{"formula": "PH4Br", "sg": "P4/nmm", "xc": "r²SCAN+rVV10", "bulk modulus [GPa]": 21}
{"formula": "ZnMnCr4S8", "sg": "F-43m", "xc": "DFT-r2SCAN", "formation energy [eV/atom]": -1.09}
{"formula": "sodium hydride (NaH)", "sg": "Fm-3m", "xc": "r²SCAN+rVV10", "magnetic moment [μB/atom]": 0.00}
{"formula": "ordered MgTe0.5Se0.5", "sg": "R3m", "xc": "DFT-r2SCAN", "shear modulus [GPa]": 15, "Young's modulus [GPa]": 41}
{"formula": "zinc blende gallium monoarsenide", "sg": "F-43m", "xc": "DFT-r2SCAN", "electronic permittivity by r2SCAN": 11.46, "experiment": "electronic permittivity 10.86 (zincblende, oscillator fit to infrared data)"}
{"formula": "GaGeO3", "sg": "P-31m", "xc": "AFQMC on the volume (with the RPA's size correction and r²SCAN's curve)", "bulk modulus by AFQMC [GPa]": 137.8, "volume by AFQMC [Å³ per atom]": 12.42}
{"formula": "MgSiAsP", "sg": "I212121", "xc": "the RPA on formation and cohesion (on r²SCAN's orbitals)", "remark": "from grey As", "formation energy by the RPA [eV per atom]": -0.47}
{"formula": "zinc blende Ge0.5Si0.5", "sg": "F-43m", "xc": "r²SCAN+rVV10", "volume [Å³/atom]": 21.2}
{"formula": "GaNaTe2", "sg": "I4/mcm", "xc": "DFT-HSE06", "calculated band gap [eV]": 0.86}
{"formula": "Al4FeTh", "sg": "Cmcm", "xc": "DFT-r2SCAN", "largest atomic moment [μB]": 1.78, "magnetisation [T]": 0.00, "size of the spin polarisation at Fermi level [%]": 0.00, "lead of parallel spins over the best other order [meV per magnetic atom]": -43}
{"formula": "half-Heusler SnPtTi", "xc": "HSE06, with r²SCAN's spin-orbit correction", "calculated band gap in the cell [eV]": 1.22}
{"formula": "Ga2Fe5Si", "sg": "R-3m", "case": "spin polarisation off", "xc": "DFT-r2SCAN", "density [g/cm³]": 8.54, "cohesive energy [eV/atom]": 3.93, "states at Fermi level [per eV per atom]": 1.784}